Simulation summary

With r2SCAN, we obtain for CrNiRh2 (I4/mmm) an absorption cross section per unit volume of a small sphere in water from 400 to 700 nm of 11 μm²/μm³ and an absorption cross section per unit volume of a small sphere in water from 700 to 1350 nm of 2.6 μm²/μm³. Calculations on ordered W$_{0.25}$Mo$_{0.75}$TeS (#187) with r²SCAN+rVV10 yield an absorption cross section per unit volume of a small sphere in water from 400 to 700 nm of 6.9 μm²/μm³ and an absorption cross section per unit volume of a small sphere in water from 700 to 1350 nm of 1.0 μm²/μm³. With r2SCAN, we obtain for Gd$_2$B$_5$ (#14) an absorption cross section per unit volume of a small sphere in water from 400 to 700 nm of 17 μm²/μm³ and an absorption cross section per unit volume of a small sphere in water from 700 to 1350 nm of 6.6 μm²/μm³. Calculations on HfSnAs2 (P-6m2) with r2SCAN yield an absorption cross section per unit volume of a small sphere in water from 400 to 700 nm of 8.1 μm²/μm³ and an absorption cross section per unit volume of a small sphere in water from 700 to 1350 nm of 3.3 μm²/μm³. Calculations on Ti2CoAl3 (P63/mmc) with r2SCAN yield an absorption cross section per unit volume of a small sphere in water from 400 to 700 nm of 15 μm²/μm³ and an absorption cross section per unit volume of a small sphere in water from 700 to 1350 nm of 4.3 μm²/μm³. With r2SCAN, we obtain for In$_3$ZnLa (#107) an absorption cross section per unit volume of a small sphere in water from 400 to 700 nm of 11 μm²/μm³ and an absorption cross section per unit volume of a small sphere in water from 700 to 1350 nm of 4.0 μm²/μm³. Calculations on IrFeHfSc (#216) with r2SCAN yield an absorption cross section per unit volume of a small sphere in water from 400 to 700 nm of 11 μm²/μm³ and an absorption cross section per unit volume of a small sphere in water from 700 to 1350 nm of 6.1 μm²/μm³. With r2SCAN, we obtain for AlPd$_{14}$Mg (#123) an absorption cross section per unit volume of a small sphere in water from 400 to 700 nm of 17 μm²/μm³ and an absorption cross section per unit volume of a small sphere in water from 700 to 1350 nm of 3.5 μm²/μm³. With r2SCAN, we obtain for ReTi$_2$B$_2$ (#127) an absorption cross section per unit volume of a small sphere in water from 400 to 700 nm of 9.5 μm²/μm³ and an absorption cross section per unit volume of a small sphere in water from 700 to 1350 nm of 4.8 μm²/μm³. Calculations on Pt2Cu3Zn (P21/m) with r2SCAN yield an absorption cross section per unit volume of a small sphere in water from 400 to 700 nm of 20 μm²/μm³ and an absorption cross section per unit volume of a small sphere in water from 700 to 1350 nm of 4.3 μm²/μm³. Calculations on AgNiCa (#74) with r2SCAN yield an absorption cross section per unit volume of a small sphere in water from 400 to 700 nm of 21 μm²/μm³ and an absorption cross section per unit volume of a small sphere in water from 700 to 1350 nm of 5.3 μm²/μm³. Calculations on AgZn5Ga2 (I4/mmm) with r2SCAN yield an absorption cross section per unit volume of a small sphere in water from 400 to 700 nm of 5.1 μm²/μm³ and an absorption cross section per unit volume of a small sphere in water from 700 to 1350 nm of 1.3 μm²/μm³.